First-principles data

At the DFT-r2SCAN level, Cu2GeS3 [Cmc21] shows an electronic part of the relative permittivity (ε_el) of 10.22, a min ω_opt(Γ) of 65 cm^-1, a highest zone-centre vibrational frequency including the LO shift of 418 cm^-1 and a dielectric factor 1/ε∞ − 1/ε0 in the Fröhlich coupling of 0.0170.

At the DFT-r2SCAN level, double perovskite Ca2MgWO6 shows an electronic part of the relative permittivity (ε_el) of 4.08, a min ω_opt(Γ) of 92 cm^-1, a highest zone-centre vibrational frequency including the LO shift of 832 cm^-1 and an average frequency of the IR-active modes of 237 cm^-1.

At the DFT-r2SCAN level, TlReO4 [Cmc21] shows an electronic part of the relative permittivity (ε_el) of 3.31, a min ω_opt(Γ) of 7 cm^-1 and a highest zone-centre vibrational frequency including the LO shift of 993 cm^-1.

At the DFT-HSE06 level, AgCuSe [Cmcm] shows an electronic part of the relative permittivity (ε_el) of 8.08, a min ω_opt(Γ) of 25 cm^-1 and a highest zone-centre vibrational frequency including the LO shift of 228 cm^-1.

At the DFT-r2SCAN level, Cd(HCO2)2 [Imm2] shows an electronic part of the relative permittivity (ε_el) of 2.55, a min ω_opt(Γ) of -113 cm^-1 and a highest zone-centre vibrational frequency including the LO shift of 3003 cm^-1.

According to DFT-r2SCAN, RbTaB2O6 [Ima2] has an electronic part of the relative permittivity (ε_el) of 3.14, a frequency of the lowest-lying optical mode of -41 cm^-1, a highest zone-centre vibrational frequency including the LO shift of 1525 cm^-1, a maximum refractive index n over all polarization directions of 1.79 and a maximum principal value of the tantalum Born effective charge tensor of 9.12 e.

At the DFT-r2SCAN level, Mg2NbN3 [P-1] shows an electronic part of the relative permittivity (ε_el) of 7.90, a min ω_opt(Γ) of 112 cm^-1, a highest zone-centre vibrational frequency including the LO shift of 759 cm^-1 and an average frequency of the IR-active modes of 177 cm^-1.

According to DFT-r2SCAN, CaGeN2 [I-42d] has an electronic part of the relative permittivity (ε_el) of 5.20.

According to DFT-r2SCAN, YBr3(ClO2)2 [P-1] has an electronic part of the relative permittivity (ε_el) of 4.55.

At the DFT-r2SCAN level, Sr5(PO4)3Cl [P63/m] shows an electronic part of the relative permittivity (ε_el) of 2.85.

According to DFT-r2SCAN, LiSrAs [Pnma] has an electronic part of the relative permittivity (ε_el) of 7.64.

According to DFT-r2SCAN, Nd2Ti2O5Se2 [I4/mmm] has an electronic part of the relative permittivity (ε_el) of 6.88, a frequency of the lowest-lying optical mode of 53 cm^-1, a highest zone-centre vibrational frequency including the LO shift of 1017 cm^-1 and a maximum principal value of the titanium Born effective charge tensor of 8.03 e.

According to DFT-r2SCAN, spinel ZnAl2Se4 has an electronic part of the relative permittivity (ε_el) of 7.05, a min ω_opt(Γ) of 92 cm^-1, a highest zone-centre vibrational frequency including the LO shift of 386 cm^-1 and a dielectric factor 1/ε∞ − 1/ε0 in the Fröhlich coupling of 0.0582.

At the DFT-r2SCAN level, Na2TeI2Cl4 [C2/m] shows an electronic part of the relative permittivity (ε_el) of 4.54.

At the DFT-r2SCAN level, RuOsGe2Si [Pbcn] shows an electronic part of the relative permittivity (ε_el) of 20.31.

At the DFT-r2SCAN level, RbCu2RhBr6 [P-31m] shows an electronic part of the relative permittivity (ε_el) of 7.17.